First-principles data

α-quartz silicon(IV) oxide (P3$_{2}$21, trigonal), potassium-aluminum pair (K$_{i}$–Al$_{Si}$), q = +1, S = 1/2, approximately C1 symmetry | DD-PBE0 on HSE06 geometries (remark: HSE06, which gave the structure, may spread the hole too far) | net unpaired spin on all aluminum atoms combined: -0.01 electrons | net unpaired spin on all potassium atoms combined: 0.00 electrons | net unpaired spin on all oxygen atoms combined: 1.02 electrons | net unpaired spin on all silicon atoms combined: -0.01 electrons
m-hafnium dioxide, lithium-silicon pair (Li$_{i}$–Si$_{Hf}$), charge 0, spin 1/2, about C1 symmetry, nucleus: Si with 3 O at 1.64 to 1.67 Å and 1 Li at 2.36 Å, part of the defect and with the most spin | PBEsol on HSE06 geometries (remark: this charge is never the stable one; the isotropic part lacks core polarization) | ²⁹Si a$_{iso}$: -1230 MHz | anisotropic ²⁹Si hyperfine constant b (A∥ = a + 2b): -56.1 MHz
N(Si)2 dangling-bond defect near the interfaces of Si$_{3}$N$_{4}$ with the polar faces of Al$_{0.25}$Ga$_{0.75}$N, 4.8 Å into the amorphous Si3N4 from interface 2, the N face, (000-1), of Al0.25Ga0.75N against Si3N4, total charge 0, reaction: N-H → bare N + H on a nearby anion | RPBE (remark: one path at one site in one model; not checked against measurements) | forward activation energy: 0.09 eV | reverse reaction barrier: 0.25 eV | reaction energy: -0.16 eV
Si dangling bond (backed by two O and one Si) with added SH near the interface of SiO2 on Si(001) (model 2), at a depth of 0.9 Å in amorphous SiO$_{2}$ from interface 1 | HISS (remark: one site in one model; the defect moves or rebonds away from this site; the site was built around H, so may be tight; a lower structure may be missing; its depth differs with its charge; not checked against measurements) | passivation reaction energy (negative if exothermic) exchanging atoms with orthorhombic S8 and H2 molecules (Fermi level at mid-gap of Si): -0.92 eV | energy of the passivation reaction consuming H$_{2}$S and liberating 1/2 H$_{2}$, for a Fermi level in the middle of the Si gap (negative values exothermic): -0.43 eV
hcp Ti(0001) / Al-terminated θ-CuAl2(110) junction, layers bottom-up, 3:1 surface cells, max. strain 3%, close-packed directions parallel | r2SCAN (remark: an idealized interface; a layer is distorted or partly rebuilt) | Ti–CuAl$_{2}$ interlayer spacing (Ti bottom, CuAl$_{2}$ top): 0.96 Å
amorphous indium zinc oxide with an atomic In:Zn ratio of 5:1, In atom (bonded to 5 O; 3.90 Å from the defect) at an O vacancy (charge +2; the missing O was bonded to 3 In; nearest metals In at 2.2 Å, In at 2.4 Å, In at 2.7 Å, Zn at 2.9 Å and In at 3.4 Å) | r2SCAN (remark: such values missed their lab check, which had only other elements; a learned potential made the glass) | C_Q(¹¹⁵In): 209 MHz | quadrupole asymmetry parameter η: 0.17
Rh(C$_{2}$H$_{4}$)$_{2}$(2,4-pentanedionate) adsorbed on Rh(211) with a precoverage of 11.2 H per nm², 1.78 nm² cell, acac: acetylacetonate | rev-vdW-DF2 (remark: this method missed its lab check on clean surfaces) | E$_{ad}$ (negative = bound): -1.99 eV | shift in adsorption energy vs. the clean surface (positive if weaker): 0.77 eV
reaction H2* + Br* → HBr* + H* on Si-terminated ZrSi2(021) (axes c < a < b) | harmonic transition-state theory on rev-vdW-DF2 (remark: this method missed its lab check on barriers) | log10 of the forward rate constant in s⁻¹ at 200 °C, per site at unit coverages: -0.9 | log10 of the forward rate constant in s⁻¹ at 300 °C, per site at unit coverages: 1.5 | log10 of the forward rate constant in s⁻¹ at 400 °C, per site at unit coverages: 3.2 | log10 of the reverse rate constant in s⁻¹ at 300 °C, per site at unit coverages: 10.0
H adsorbed on Si-terminated PtSi(011), axes b < a < c, the most weakly bound atom of an adsorbed layer of 10.1 H atoms/nm² (8 per cell), with the others left on the surface, most stable site | rev-vdW-DF2 (remark: metastable, as a structure with two adatoms bonded lies lower) | wavenumber ν̃ of the lowest of three localised hydrogen vibrations in a static lattice: 470 1/cm | wavenumber ν̃ of the second highest of three localised hydrogen vibrations in a static lattice: 532 1/cm | largest of the three hydrogen vibration frequencies in the rigid-lattice approximation: 1939 1/cm
amorphous indium zinc oxide with an atomic In:Zn ratio of 1:1, O atom (bonded to 1 In and 3 Zn; 3.43 Å from the defect) at interstitial H (charge +1; as a hydroxyl; nearest metals Zn at 2.5 Å, Zn at 2.5 Å, In at 2.6 Å, Zn at 2.9 Å and Zn at 2.9 Å) | r2SCAN (remark: such values missed their lab check; a learned potential made the glass) | ¹⁷O C_Q: 3.21 MHz | quadrupole asymmetry parameter η: 0.58
amorphous indium zinc oxide with an atomic In:Zn ratio of 2:1, Zn atom (bonded to 4 O; 3.50 Å from the defect) at an O vacancy (charge 0; the missing O was bonded to 3 In; nearest metals In at 1.9 Å, In at 2.0 Å, In at 2.5 Å, Zn at 3.0 Å and Zn at 3.1 Å) | HSE06 on r2SCAN geometries (remark: such values missed their lab check; a learned potential made the glass) | C_Q(⁶⁷Zn): -17.5 MHz
amorphous gallium zinc oxide with an atomic Ga:Zn ratio of 1:1, Ga atom (bonded to 4 O; 3.76 Å from the defect) at an O vacancy (charge 0; the missing O was bonded to 1 Ga and 2 Zn; nearest metals Ga at 1.5 Å, Zn at 1.6 Å, Zn at 1.7 Å, Zn at 3.5 Å and Zn at 3.6 Å) | r2SCAN (remark: not checked against measurements; a learned potential made the glass; with the core hole its sign may differ) | initial-state ΔBE(Ga 1s) vs. the Ga mean in the defect-free film: -0.08 eV | initial-state Ga 1s core-level shift (CLS) from the same atom's binding energy in the pristine structure: -0.07 eV
reconstructed a-Al$_{2}$O$_{3}$ surface with F, recoil ejection of O from the surface, single recoil event of 12.66 eV, O knocked outward at 0° to the surface normal, starting 1.41 Å below the highest atom, 3 O-Al bonds to the substrate, 1.11 nm² supercell at 0 K | r2SCAN molecular dynamics (remark: a learned potential made the glass) | net potential-energy increase ΔE$_{p}$ after 58.94 fs: 11.19 eV
amorphous Ga-Zn oxide (Ga:Zn = 2:1), O atom (neighbours Zn at 1.86 Å (which has 4 O), Ga at 1.89 Å (5 O), Ga at 1.92 Å (5 O)), defect-free, quenched sample 5 | r2SCAN (remark: not checked against measurements; a learned potential made the glass) | initial-state ΔBE(O 1s) vs. the O mean in the defect-free film: -0.21 eV
reaction Ir(C2H4)2(acac)* → Ir(CH3C(O)CC(CH3)O)(C2H4)2* + H* on Ir(111) precovered with 15.5 Zn per nm², 1.61 nm² cell, acac: acetylacetonate | harmonic transition-state theory on RPBE//rev-vdW-DF2 (remark: the barrier may be far too high, as the path may not begin at the reactant's lowest pose; may be too fast, as any rise to the separated fragments isn't counted) | reactive sticking coefficient at 300 °C (log10): -31.8
ZrN (Fm-3m), under a constant hydrostatic pressure of 8 GPa, in tension along [111], other stresses relaxed, stress and strain counted from the hydrostatic state | r2SCAN (remark: past the first instability in r2SCAN) | d(Zr–N) of the most stretched bond at tensile strain ε = 22.5%: 2.393 Å | d(Zr–N) of the most stretched bond at tensile strain ε = 25%: 2.412 Å | d(Zr–N) of the most stretched bond at tensile strain ε = 27.5%: 2.432 Å | d(Zr–N) of the most stretched bond at tensile strain ε = 30%: 2.453 Å | d(Zr–N) of the most stretched bond at tensile strain ε = 32.5%: 2.475 Å | d(Zr–N) of the most stretched bond at tensile strain ε = 35%: 2.497 Å